Computed values

The band of the C-H stretch of CH bonded to two C and O (one mode per cell) at the reacting site after the step O-SiMe3* + AlMe2(OiPr) → O-AlMe(OiPr)* + SiMe4 (earlier: SiMe3(NMe2) binds at O-H and loses NMe2 as HNMe2) on hydroxylated (101) face of α-cristobalite SiO2 with 4.9 OH nm⁻² present as single silanols (1.6 nm² cell) was studied in r2SCAN+rVV10 (remark: such values missed their lab check in r2SCAN+rVV10; the product may have lower forms), where its harmonic frequency equals 2944 cm-1, its anharmonic wavenumber ν̃_anh (Morse approximation) equals 2801 cm-1 and its harmonic vibrational frequency upon H-to-D isotopic substitution equals 2165 cm-1.